Computed values

Task: estimate the r2SCAN+rVV10 result for the reaction C2H5* → H* + C2H4(g) (β-hydride elimination; the group's β H atom goes to a surface N atom that is three or more bonds from its site) at two bonded surface atoms (In-C2H5 and N-H) on otherwise bare InN(10-10) (1.61 nm² cell) (remark: not checked against measurements).
Answer: E_act 1.16 eV and reverse barrier from the adsorbed products 1.07 eV

Task: estimate the transition-state theory on PBEsol result for a single adatom of Co on the Pt(111) substrate capped with one pseudomorphic Ru layer (remark: not checked against measurements; the added element's arrangement is assumed).
Answer: adatom hop rate per path along the easy diffusion direction at 25 °C 140000 s⁻¹, adatom hop rate per path along the easy diffusion direction at 100 °C 4.4e+06 s⁻¹, adatom hop rate per path along the easy diffusion direction at 250 °C 2.3e+08 s⁻¹ and adatom hop rate per path along the easy diffusion direction at 400 °C 2e+09 s⁻¹

Task: estimate the r2SCAN+rVV10 result for the band of the antisymmetric Si-N stretch of N bonded to Hf and three Si (mixed with the Si-N stretch of NH bonded to Hf and Si; the lower in wavenumber of 2 such; one mode per cell) at the reacting site after the step N-Hf(NH2)(NMe2)2* + NH3 → N-Hf(NH2)2(NMe2)* + HNMe2 (earlier: Hf(NMe2)4 binds at N-H and loses NMe2 as HNMe2, then NH3 replaces the grafted group's NMe2 with NH2, releasing HNMe2) on β-Si3N4(0001) with 6.0 NH2 and 6.0 NH per nm² (1.5 nm² cell) (remark: not checked against measurements; the product may have lower forms).
Answer: surface-normal component of the infrared intensity per cell 26 km/mol

Task: estimate the r2SCAN meta-GGA result for a lithium-for-aluminum substitution adjacent to a germanium-for-aluminum substitution (Li_Al–Ge_Al) in wurtzite AlN (P63mc, hexagonal) (charge -1) (remark: such values missed their lab check, which had only other elements).
Answer: mean Al 2p BE shift vs. defect-free bulk in the initial-state approximation (2 atoms 2.7 Å from the defect centre, lower-valued of 2 groups at this distance) -0.62 eV, Al 2p BE(defective) − BE(pristine), initial state only, 2-atom mean for the higher-valued of 2 kinds of site at 2.7 Å from the defect centre -0.55 eV, initial-state Al 2p core-level shift (CLS) in binding energy vs. pristine bulk, mean over 2 atoms 3.4 Å from the defect centre -0.81 eV, initial-state ΔBE(Al 2p) vs. defect-free crystal (single atom at r = 3.8 Å from defect center) -0.78 eV, initial-state Al 2p core-level shift (CLS) in binding energy vs. pristine bulk, mean over 2 atoms 4.1 Å from the defect centre -0.82 eV and initial-state Al 2p core-level shift (CLS) in binding energy vs. pristine bulk, mean over 2 atoms 4.4 Å from the defect centre -0.79 eV

Task: estimate the r2SCAN+rVV10//rev-vdW-DF2 result for the elementary step HfNF2* → HfNF* + F* at the Hf/N-terminated (100) surface of HfN (remark: the same calculation in rev-vdW-DF2 missed its lab check).
Answer: forward activation barrier from the adsorbed reactant 1.15 eV

Task: estimate the r2SCAN meta-GGA result for oxygen-deficient ferroelectric o-phase Hf0.5Zr0.5O2 (Pca2_1), uncompensated, O-site vacancy fraction 1.56% (clamped to the polar phase's (001) plane at +2% biaxial strain, in its own lowest orientation, one quasi-random Hf16Zr16O63 cell) (remark: not checked against measurements).
Answer: ΔE vs. polar Pca21 film -10.2 meV per formula unit

Task: estimate the r2SCAN meta-GGA result for Co on Zn's site in Zn4SeS3 (P-43m) (an ordered alloy).
Answer: nearest-neighbor Co-S distance (charge state +1) 2.27 Å, displacement of Co from the lattice site in charge state +1 0.02 Å, nearest-neighbor Co-S distance (charge state 0) 2.31 Å, displacement of Co from the lattice site in charge state 0 0.01 Å, nearest-neighbor Co-S distance (charge state -1) 2.27 Å and displacement of Co from the lattice site in charge state -1 0.17 Å

Task: estimate the r2SCAN+rVV10 result for an isolated slab with 6 metal-atom layers built from bulk ferroelectric Pca21 Hf0.5Zr0.5O2 in the (111) orientation (polar axis c, Hf and Zr in alternate planes, with 1 × (OH⁻ added on the positive face and H⁺ added on the negative face), doped with 2 N for O and 1 O vacancy per 45 Å² cell, dopants in the outermost cation layer at the polarization's negative face) (remark: not checked against measurements; includes a lasting rearrangement of the host).
Answer: energy of solution of nitrogen from NH3, releasing H2O 2.437 eV per N

Task: estimate the r2SCAN+rVV10 result for Mo_4 cluster on the clean m-WO3(001) surface (lowest heaped or upright form) (remark: may include a change of the surface itself).
Answer: min. d(Mo–Mo), intracluster 2.18 Å, d_min to surface O 2.00 Å, net atomic charge summed over the cluster, Bader method 2.50 e, sum of the Hirshfeld spin moments of the cluster atoms 0.8 Bohr magnetons and binding energy of the cluster to the surface, relative to the free cluster in the same frozen geometry (positive if bound) 9.33 eV

Task: estimate the harmonic transition-state theory on rev-vdW-DF2 result for SiH2OC(CH3)(CHC(CH3)(O))* → acac* + SiH2* on Ir(100) (acac: acetylacetonate) (remark: this method missed its lab check on barriers; the saddle is mainly another motion than the bond's breaking; further bonds break past the saddle).
Answer: log10 of the forward rate constant in s⁻¹ at 200 °C 11.1, log10 of the forward rate constant in s⁻¹ at 300 °C 11.4, log10 of the forward rate constant in s⁻¹ at 400 °C 11.6 and log10 of the reverse rate constant in s⁻¹ at 300 °C, per site at unit coverages 10.4

Task: estimate the optB86b-vdW result for a 5-layer stack of WSe2 in AbA BaB CbC BcB CbC stacking (sites lettered from the bottom, anions in capitals) (remark: not checked against measurements; sensitive to the choice of valence shells).
Answer: interlayer binding energy E_b per interface 25.28 meV/Å^2

Q: What does DFT (PBEsol) give for CoPtO2 (R-3m, rhombohedral) (remark: not checked against measurements)?
A: The electron-phonon coupling strength λ is 0.0621, the λ_tr (∥ a) is 0.0644, the transport EPC constant λ_tr (c axis) is 0.0582 and the ω_ln (log-averaged phonon frequency) is 16.7 meV.

Q: What does r2SCAN meta-GGA give for monolayer Ga2S3 in the α-In2Se3 structure (at -4% biaxial strain, in a form with sixfold metals and the middle anion off-centre, on the polar form's lattice) (remark: not checked against measurements)?
A: The E − E_polar is 138.89 meV per 5-atom cell.

Task: estimate the RPBE//rev-vdW-DF2 result for CH3CH2CH3* → CH3CH2CH2* + H* on Al/Cu-terminated η2-CuAl(001) (axes b < c < a).
Answer: saddle-point energy with respect to the gaseous reactant 1.67 eV

Q: What does r2SCAN meta-GGA give for an O atom (bonded to 2 Ga and 1 Zn; 3.11 Å from the defect) at an O vacancy (charge +2; the missing O was bonded to 3 Ga; nearest metals Ga at 2.7 Å, Ga at 2.7 Å, Ga at 3.3 Å, Zn at 3.3 Å and Ga at 3.3 Å) in Ga-Zn-O in the amorphous phase (Ga:Zn at. ratio 2:1) (remark: not checked against measurements; a learned potential made the glass; without the cell's charged background, about 0.2 eV higher per unit of positive charge; with the core hole its sign may differ)?
A: The ΔE_B(O 1s, initial state) with respect to the pristine-film O average is -0.36 eV and the defect-induced initial-state shift in the O 1s binding energy of the same atom is -0.08 eV.

Q: What does optB88-vdW//rev-vdW-DF2 give for the reaction SiH2SiH2* → 2 SiH2* on Ni-terminated δ-Ni2Si(100) (axes b < a < c) precovered with 2.9 PF3 per nm² (1.05 nm² cell) (remark: the same calculation in rev-vdW-DF2 missed its lab check on clean surfaces' barriers; the layer rearranges into a higher form than its reference, and a lower one may exist; an earlier saddle may be higher)?
A: The forward activation barrier from the adsorbed reactant is 0.96 eV, the reverse barrier height, E_b,rev, from products at infinite separation on the surface is 0.65 eV and the TS energy shift, covered minus clean surface, gas-referenced is 0.55 eV.

Q: What does optB88-vdW//rev-vdW-DF2 give for the reaction SiH2Cl2* → SiHCl2* + H* on Si-terminated MnP-type RhSi(011) (axes b < a < c) precovered with 10.1 F per nm² (1.58 nm² cell) (remark: the same calculation in rev-vdW-DF2 missed its lab check on clean surfaces' barriers; the surface itself rearranges; the layer rearranges into a lower form than its reference; the layer has a lower arrangement that the search missed; counts from the reactant's rearranged layer; may include a further rebuilding of the surface)?
A: The forward activation barrier from the adsorbed reactant is 0.13 eV.

Task: estimate the r2SCAN meta-GGA result for rock salt AlN with Be on 4.17% of the cation sites and Ti on 4.17% of the cation sites (stress-free, one quasi-random Al44Be2Ti2N48 cell) (remark: not checked against measurements).
Answer: lattice parameter a 4.047 Å

Q: What does r2SCAN meta-GGA give for B_Ga substitutional defect at a 90° Shockley partial with Sb core in GaSb (F-43m, cubic) (Burgers vector 1/6⟨112⟩, line along ⟨110⟩, glide plane (111), core structure: glide set, with the double-period reconstruction, one defect per 17.3 Å of line)?
A: The distance between boron and its closest atom in the bulk, charge 0 is 2.37 Å, the Löwdin partial charge of B in the bulk for the 0 charge state is -0.61 e and the defect-induced volume change upon relaxation in the bulk, charge 0 is -25.3 Å3.

Q: What does HSE06 on r2SCAN geometries give for an In atom (bonded to 6 O; to 7 O without the defect; 2.25 Å from the defect) at an O vacancy (charge 0; the missing O was bonded to 3 In and 1 Zn; nearest metals In at 1.8 Å, Zn at 2.1 Å, In at 2.3 Å, In at 2.3 Å and Ga at 3.3 Å) in amorphous In-Ga-Zn oxide (In:Ga:Zn = 2:1:1) (remark: such values missed their lab check, which had only other elements; a learned potential made the glass; the sign means little, as η is near 1)?
A: The C_Q (e²qQ/h) of ¹¹⁵In is 239 MHz.

Q: What does rev-vdW-DF2 give for an ordered monolayer of the thiol C6H6S (R-SH → RS* + ½ H2, R = phenyl) on unmodified palladium (111) (4.36 molecules per nm², 2 per cell) (remark: not checked against measurements; r2SCAN+rVV10's magnetism here may be an artefact)?
A: The SAM formation energy per molecule vs the unfunctionalized surface and gas-phase precursor (negative if exothermic) is -1.75 eV, the SAM formation energy per area vs the unfunctionalized surface and gas-phase precursor (favorable when negative) is -7.6 eV/nm² and the work function of the surface without the monolayer is 5.56 eV.

Q: What does DD-PBE0 on HSE06 geometries give for the oxygen self-interstitial adjacent to a hafnium-for-aluminum substitution (O_i–Hf_Al) in corundum (Al2O3) (charge 0, spin 1/2, about C1 symmetry, nucleus: Al with 6 O at 1.83 to 2.03 Å, 1.91 Å from the atom with the most spin) (remark: this charge is never the stable one; the isotropic part lacks core polarization)?
A: The a_iso(²⁷Al) is -12.4 MHz and the ²⁷Al dipolar hyperfine coupling b (A_∥ = a_iso + 2b) is 0.85 MHz.

Task: estimate the HSE06 hybrid DFT result for O vacancy close to the GaAs(110)/HfO2 interface (0.8 Å into the amorphous HfO2 from interface 1, the upper (110) face of GaAs against HfO2, at a site bonded to 1 Ga + 2 Hf) (remark: one site in one model; a metastable level; the glass itself may hold the carrier; not converged with the cell's size; this method missed its lab check).
Answer: (-1/-2) charge transition level above the VBM of amorphous HfO2 4.52 eV and trap depth below the conduction band of amorphous HfO2, -1/-2 transition 1.03 eV

Task: estimate the harmonic transition-state theory on optB88-vdW//rev-vdW-DF2 result for Si2H6* → SiH3SiH2* + H* on the Si-terminated Mo3Si(110) surface with 3.7 N(CH3)2/nm² preadsorbed (1.35 nm² cell) (remark: the same calculation in rev-vdW-DF2 missed its lab check on clean surfaces' barriers; the saddle has no imaginary mode on a rigid slab; the layer rearranges into a higher form than its reference, and a lower one may exist; the search may have missed a lower arrangement of the layer).
Answer: log10(s_r) at 300 °C, with s_r the reactive sticking coefficient without blocking by the layer 0.0